MnCo3 [P-6m2], (10-11) surface, ending in Mn over Co | DFT-r2SCAN | work function φ: 4.10 eV
CaPtSi (110) surface [P213], terminated by a half-occupied layer of Ca, with CaPtSi beneath | DFT-r2SCAN | work function φ: 2.92 eV
Y3Ag2Al7 (10-11) surface [R-3m], Ag-terminated, with 2 Al beneath | DFT-r2SCAN | work function φ: 4.31 eV
Bi2NiCoO6 (001) surface [P21/c], Bi2O2-terminated, with 2 O beneath | DFT-r2SCAN | work function φ: 4.20 eV